bare (-111)-oriented monoclinic ZrO2 surface, ordered monolayer of the sulfonic acid C18H38O3S (R-SO3H → RSO3* + H*, R = octadecyl, H* on a surface anion) / BEEF-vdW on rev-vdW-DF2 geometries (remark: this kind of calculation missed its lab check) / grafting density that minimizes the energy per molecule (candidates 2.25 and 4.51) 2.25 molecules/nm²
gaseous SiHFCl2, name: dichlorofluorosilane / ωB97X-D3(BJ) / Si–H interatomic distance 1.464 Å / Si–F interatomic distance 1.586 Å / r(Si-Cl) (center to ligand) 2.022 Å / θ_Cl-Si-Cl 110 deg / θ_Cl-Si-F 108 deg / θ_Cl-Si-H 110 deg
reaction Ti(CH3NCH2)(N(CH3)2)* → Ti(N(CH3)2)* + CH3NCH2* on Al-terminated γ-TiAl(110) / optB88-vdW//rev-vdW-DF2 (remark: this method puts whole depositions too far uphill) / reaction energy with each species adsorbed separately 1.15 eV
methylated amorphous SiO2 with 2.8 × 10¹⁴ Si-CH3/cm² and 1.4 × 10¹⁴ OH/cm² (SiOCH model), tricarbonyl(1,3-cyclohexadiene)ruthenium adsorbed on a full inhibitor layer of (dimethylamino)trimethylsilane (bound by SiMe3(NMe2) + H* → SiC3H9* + C2H7N; 0.7 per nm²), surface cell area 1.45 nm² / HSE06-D3(BJ)//r2SCAN+rVV10 (remark: not checked against measurements; one patch of a glass that a learned potential made; the slab may have a lower form) / adsorption energy of the intact molecule, negative when bound -0.70 eV
aqueous species Zn(NH3)2(OH)(H2O)2⁺, trigonal bipyramid, spin singlet / B3LYP-D4/C-PCM with no outer waters / O–H bond length for the most positively charged H 0.971 Å / zero-point energy 356.4 kJ mol⁻¹ / Zn coordination number 5
gas-phase reaction Mo(N(CH3)2)4 + SiH3NHSiH3 → Mo(N(SiH3)2)(N(CH3)2)3 + HN(CH3)2, second reactant: a molecular model of an imide bridge; surface modeled: silicon nitride / ωB97M-V//ωB97X-D3(BJ) (remark: not checked against measurements) / 298 K reaction enthalpy -5.9 kJ mol⁻¹ / reaction Gibbs energy ΔrG at 100 °C and 1 bar -8.7 kJ mol⁻¹ / reaction Gibbs energy ΔrG at 200 °C and 1 bar -9.6 kJ mol⁻¹ / reaction Gibbs energy ΔrG at 300 °C and 1 bar -10.4 kJ mol⁻¹ / reaction Gibbs energy ΔrG at 400 °C and 1 bar -11.3 kJ mol⁻¹
bare monoclinic HfO2(001), ordered monolayer of the phosphonic acid C6H7O3P (R-PO(OH)2 → RPO3H* + H*, R = phenyl, H* on a surface anion), 2.53 molecules per nm², 2 per cell / rev-vdW-DF2 (remark: not checked against measurements; protons moved, so the layer isn't quite the equation's product; includes a rearrangement of the surface) / ΔE_rxn per molecule (vs uncoated surface + gas, negative if favourable) -4.04 eV / reaction energy per unit area relative to the uncoated surface and gas-phase molecules (negative = favorable) -10.2 eV/nm²
the reaction Ru(chd)* → Ru* + chd* on Al-terminated RuAl(100), chd: 1,3-cyclohexadiene / harmonic transition-state theory on optB88-vdW//rev-vdW-DF2 (remark: the same calculation in rev-vdW-DF2 missed its lab check on barriers; only an estimate, as no saddle converged) / 200 °C forward rate constant, log10(k/s⁻¹) -3.4 / 300 °C forward rate constant, log10(k/s⁻¹) -0.7 / 400 °C forward rate constant, log10(k/s⁻¹) 1.3 / log10 of the site-normalized backward rate constant in s⁻¹ at unit coverages, 300 °C 6.3